Calculated properties

magnesium manganese selenide (MgMnSe<sub>2</sub>) (P4/mmm, No. 123) / r2SCAN shifted to the HSE06 gap / static refractive index n(0) 2.62 / high-frequency relative permittivity 6.89 / n(589 nm) 2.82 / long-wavelength birefringence 0.019 / birefringence at 589 nm 0.050 / lowest photon energy with direct absorption coefficient α<sub>dir</sub> ≥ 1 μm⁻¹ 2.81 eV
C<sub>6</sub>H<sub>11</sub>Cl<sub>2</sub>N<sub>3</sub>O<sub>10</sub> (P-1, No. 2) / r2SCAN+rVV10 shifted to the HSE06 gap / static refractive index n(0) 1.65 / high-frequency relative permittivity 2.73 / n(589 nm) 1.68 / long-wavelength birefringence 0.195 / birefringence at 589 nm 0.216 / Abbe number 37
Ra2AcBiO6 (R-3) / r2SCAN shifted to the HSE06 gap / static refractive index n(0) 2.04 / high-frequency relative permittivity 4.16 / n(589 nm) 2.10 / long-wavelength birefringence 0.019 / birefringence at 589 nm 0.021 / Abbe number 23
sodium zinc titanium oxide (Na<sub>2</sub>ZnTiO<sub>4</sub>) (I-4, No. 82) / r2SCAN shifted to the HSE06 gap / static refractive index n(0) 1.76 / high-frequency relative permittivity 3.11 / n(589 nm) 1.80 / long-wavelength birefringence 0.001 / birefringence at 589 nm 0.002 / Abbe number 34